Computed values

We ran r²SCAN+U on Sr3CaMnO6 in R-3c and found that its avg. on-site spring constant k of Sr is 126 N/m, its avg. on-site spring constant k of Ca is 193 N/m, its avg. on-site spring constant k of Mn is 415 N/m and its avg. on-site spring constant k of O is 153 N/m.
When WMo3Te4Se4 in P3m1 is calculated with r²SCAN+rVV10 and r²SCAN, the single-crystal elastic constant C11 is 161 GPa, the single-crystal elastic constant C12 is 37.1 GPa, the single-crystal elastic constant C13 is 11.4 GPa, the single-crystal elastic constant C33 is 45.9 GPa, the single-crystal elastic constant C44 is 16.6 GPa and the single-crystal elastic constant C14 is 0.0 GPa.